{"compound": "a-In-Ga-O (cation ratio In:Ga = 2:1)", "system": "O atom (neighbours Ga at 2.03 Å (which has 5 O), Ga at 2.04 Å (5 O), In at 2.18 Å (5 O), In at 2.37 Å (6 O); 2.42 Å from the defect) at interstitial H (charge -1; as H on metal; nearest metals Ga at 1.7 Å, In at 2.2 Å, In at 2.8 Å, Ga at 2.9 Å and Ga at 3.1 Å)", "method": "r2SCAN ΔSCF", "remark": "not checked against measurements; a learned potential made the glass; the structure isn't a minimum in HSE06; usually not the lowest form at this charge; without the cell's charged background, about 0.2 eV higher per unit of positive charge", "O 1s BE shift vs. mean O BE of the defect-free film [eV]": -0.10}
{"compound": "bixbyite In2O3", "system": "Ti_In–C_O center, charge +1, on the In site with 6 O at 2.13 to 2.23 Å, atom: O with 1 C at 1.53 Å, 1 Ti at 2.03 Å and 2 In at 2.40 to 2.42 Å, 1.5 Å from the defect", "method": "PBEsol ΔSCF on r2SCAN geometries", "remark": "such values missed their lab check", "change in oxygen 1s binding energy from its perfect-crystal value [eV]": 1.51}
{"compound": "(-111)-oriented monoclinic HfO2 with a hydroxylated surface holding 2.3 terminal OH, 2.3 bridged OH and 2.3 H2O per square nanometre", "system": "O atom (bonded to C; accepting an H bond from O; one of 5 alike) of intact adsorbed Mo(CO)6, surface coverage 0.76 nm⁻²", "method": "PBEsol ΔSCF on r2SCAN+rVV10 geometries", "remark": "not checked against measurements", "shift in O 1s binding energy from O bonded to C in gaseous hexacarbonylmolybdenum [eV]": -0.53}
{"compound": "hexagonal La2O3", "space_group": "P-3m1", "system": "Al on La's site next to Ge on La's site, charge -1, atom: O with 1 Al at 1.83 Å, 1 Ge at 1.98 Å and 2 La at 2.57 Å, 1.8 Å from the defect", "method": "PBEsol ΔSCF on r2SCAN geometries", "remark": "such values missed their lab check", "O 1s BE shift referenced to the same crystallographic site in the pristine host [eV]": 0.60, "O 1s binding energy minus its site-averaged value in the defect-free lattice [eV]": 0.73}
{"compound": "TiN(111) with a complete NH monolayer at the would-be N positions", "system": "O atom (bonded to 2 O, and to Ti of the surface) of intact adsorbed O3, surface coverage 1.08 nm⁻²", "method": "RPBE ΔSCF on r2SCAN+rVV10 geometries", "remark": "not checked against measurements; an idealized termination; at best metastable, as a reacted form is lower; a bond of the surface opens", "core-level O 1s binding-energy shift (relative to O bonded to 2 O in gaseous O3, after adding the adsorbate-free surface's work function) [eV]": -10.68}
{"compound": "a-HfO2/a-Al2O3 stack", "system": "O atom (bonded to 4 Hf at 2.06 to 2.50 Å; 2.6 Å from the defect's centre; 4.3 Å into the amorphous HfO2 from the interface) at an O vacancy (charge 0; 5.1 Å into the amorphous HfO2 from the interface) in a stack", "method": "PBEsol ΔSCF on HSE06 geometries", "remark": "atoms' shifts narrowly missed their lab check; one small model of the interface", "core-level shift (CLS) of O 1s from its mean binding energy inside the pristine (defect-free) amorphous HfO2 [eV]": -0.04, "O 1s initial-state shift with respect to the average binding energy in the interior of the amorphous HfO2 without the defect [eV]": 0.08, "core-hole screening part of the oxygen 1s XPS peak shift from the mean position inside the defect-free amorphous HfO2 layer [eV]": -0.12}
{"compound": "amorphous In-Ga-Zn oxide (In:Ga:Zn = 3:2:1)", "system": "O atom (neighbours Ga at 1.81 Å (which has 4 O), In at 2.15 Å (6 O), In at 2.17 Å (4 O); 2.85 Å from the defect) at an O vacancy holding one H (charge -1; as H on metal; the missing O was bonded to 2 In, 1 Ga and 1 Zn; nearest metals Ga at 2.1 Å, In at 2.1 Å, Zn at 2.5 Å, In at 2.5 Å and In at 3.6 Å)", "method": "r2SCAN ΔSCF", "remark": "not checked against measurements; a learned potential made the glass; metals trap two of the electrons, and in HSE06 such forms are almost never as stable as charge +1; includes a lasting rearrangement of the glass; without the cell's charged background, about 0.2 eV higher per unit of positive charge", "O 1s BE shift vs. mean O BE of the defect-free film [eV]": -0.56}
{"compound": "a-In–Ga–Zn–O with cation ratio In:Ga:Zn = 1:3:2", "system": "O atom (neighbours Ga at 1.91 Å (which has 4 O), Zn at 1.96 Å (4 O), Zn at 2.11 Å (4 O), In at 2.20 Å (5 O); 2.18 Å from the defect) at an O vacancy (charge +2; the missing O was bonded to 3 Ga and 1 Zn; nearest metals Ga at 2.1 Å, Ga at 2.3 Å, Ga at 2.3 Å, Zn at 2.4 Å and Ga at 3.0 Å)", "method": "HSE06 ΔSCF on r2SCAN geometries", "remark": "not checked against measurements; a learned potential made the glass; without the cell's charged background, about 0.2 eV higher per unit of positive charge", "O 1s BE shift vs. mean O BE of the defect-free film [eV]": 0.71}